Simulation summary

| Crystal | Space group | Case | Functional | Remark | Result |
|---|---|---|---|---|---|
| wurtzite ZnO(0001) hydroxylated with 5.6 bridging OH per nm², after adsorption of 0.9 HF per nm² | - | 1.08 nm² supercell | r2SCAN+rVV10 | a rebuilt layer, which a real surface needn't reach; from a provisional projection; the polar slab has an unscreened field | arithmetic mean of the H-O ICOHP over added H atoms bonded to 1 O -9.05 eV; ICOBI bond index of the H–O bonds, averaged over added H with O coordination number 1 0.72 |
| adsorbed SiI₃ on Sc–Si-terminated ScSi(010) (lattice constants ordered c < a < b) | - | - | rev-vdW-DF2 | the program warned about an electronic state; some starts fell apart, so it may be short-lived | net Bader charge of the adsorbate -1.11 e; adsorbate-induced work function change, one adsorbate per 1.16 nm² 1.21 eV; harmonic ν_max of the adsorbate 277 cm⁻¹ |
| SiO₂ on (001)-oriented Si (structure model 2) | - | Si dangling bond (backed by three Si, a centre of the Pb family) near the interface, at a depth of 1.1 Å in the Si from interface 1 | HSE06 | one site in one model; this method failed its lab check | trap energy E_T − E_V for the 0/-1 transition, referenced to the Si valence band 0.99 eV; distance of the (0/-1) trap level below E_C of Si 0.14 eV; (0/-1) charge transition level above the VBM of amorphous SiO₂ 4.75 eV; thermodynamic transition level (0/-1), energy below the conduction band minimum of amorphous SiO₂ 2.72 eV |
| reaction 1/2 IrAl(s) + Al(CH3CH(CH2)CH3)3(g) → 1/2 IrAl3(s) + 21/4 C(s) + 27/4 CH4(g) | - | - | RPBE//rev-vdW-DF2 | this method missed its lab check, putting depositions too far uphill | reaction energy without zero-point or thermal corrections -3.31 eV; ΔG at 200 °C with each gas at 1 bar -7.19 eV; ΔG at 300 °C with each gas at 1 bar -7.91 eV; ΔG at 400 °C with each gas at 1 bar -8.60 eV |
| the reaction HI* → H* + I* on Al/Ni-terminated NiAl(110) precovered with 10.7 O per nm² | - | 0.94 nm² cell | rev-vdW-DF2 | not checked against measurements; the surface itself rearranges; an adsorbed state may be short-lived | Δ_rE for separately adsorbed species -1.34 eV |
| C adlayer on the Rh(111) surface | - | supercell area of 1.01 nm² | rev-vdW-DF2 | - | average formation energy per adsorbate with respect to CH₄ and H₂ gases, 1.0 adsorbates/nm² 1.39 eV; average formation energy per adsorbate with respect to CH₄ and H₂ gases, 4.0 adsorbates/nm² 1.51 eV; average formation energy per adsorbate with respect to CH₄ and H₂ gases, 6.0 adsorbates/nm² 1.70 eV; average formation energy per adsorbate with respect to CH₄ and H₂ gases, 7.9 adsorbates/nm² 1.88 eV; average formation energy per adsorbate with respect to CH₄ and H₂ gases, 8.9 adsorbates/nm² 2.04 eV; average formation energy per adsorbate with respect to CH₄ and H₂ gases, 9.9 adsorbates/nm² 2.19 eV |
| SiC | P6₃mc | Si vacancy at the Si-core 90° Shockley partial in the basal plane, 4H polytype, Burgers vector 1/3⟨1-100⟩, line along ⟨11-20⟩, glide plane (0001), core structure: glide set, with the single-period reconstruction, one defect per 12.3 Å of line | r2SCAN | not checked against measurements; a neighbour fills the vacancy at the core or in the bulk | Fermi level above the bulk VBM at which the defect at the core changes between charge states +2 and +1 0.75 eV; Fermi level above the bulk VBM at which the defect at the core changes between charge states +1 and 0 1.21 eV; Fermi level above the bulk VBM at which the defect at the core changes between charge states 0 and -1 1.88 eV; (+2/+1) transition level above the bulk valence band maximum for the defect in bulk material 0.93 eV; (+1/-1) transition level above the bulk valence band maximum for the defect in bulk material 1.42 eV; (-1/-2) transition level above the bulk valence band maximum for the defect in bulk material 2.01 eV |
| monoclinic Hf₀.₅Zr₀.₅O₂, space group P21/c | - | ε_xx = ε_yy = +2% referred to the polar phase's (011) plane, this phase's own lowest-energy orientation, one SQS realization, Hf₁₆Zr₁₆O₆₄ | r2SCAN | not checked against measurements | calculated energy band gap 4.52 eV |
| bilayer H-MoTe₂ at 0° twist with one layer sliding from the AbA BcB to the AbA CaC configuration | - | biaxially strained by +1%, stacking written from the bottom layer up, anion sites capitalized | rev-vdW-DF2 | not checked against measurements | a (constrained to the lattice constant of an identically strained monolayer) 3.558 Å; Δ(V_vac,top − V_vac,bottom) 127.1 mV; switchable 2D polarisation (half the magnitude of the change in vertical dipole per unit area) 0.563 pC/m; C11 component of the monolayer's 2D stiffness tensor 81.9 N/m; C12 component of the monolayer's 2D stiffness tensor 18.7 N/m |
| Ge(100) slab with N surface coverage of 9.4 atoms per square nanometre, built from the bare p(2×2) surface with buckled dimers | - | reaction NH3(g) → N(surface) + 3/2 H2(g), 1.28 nm² supercell | r2SCAN+rVV10 | this method missed its lab check on metals; a rebuilt layer, which a real surface needn't reach | average ΔE of reaction over the coverage range from zero to the present coverage 1.05 eV |
| the aqueous equilibrium [Zn(C3H4N2)(H2O)5]²⁺ + C3H4N2 ⇌ [Zn(C3H4N2)2(H2O)4]²⁺ + H2O | - | ligand, in any protonation state: imidazole | ωB97M-V/SMD//B3LYP-D4 with no outer waters | this method missed its lab check; the method's mean absolute error on like measurements is 8.1 log units | log K for binding at 25 °C 3.0; standard Gibbs free energy change for the reaction at 25 °C -17.0 kJ/mol |
| interstitial C near the interface of SiO2 on 4H-SiC(1-100) | - | 5.7 Å into the amorphous SiO2 from interface 1, bonded to 1 O + 1 Si at charge +2, bonded to 1 O + 2 Si at charge -2, Fermi level at the VBM of 4H-SiC, against graphite | r2SCAN | one site in one model; includes a wider rearrangement of the stack; not checked against measurements | defect formation energy E_f for q = +2 4.11 eV; defect formation energy E_f for q = 0 4.08 eV; defect formation energy E_f for q = -1 7.01 eV |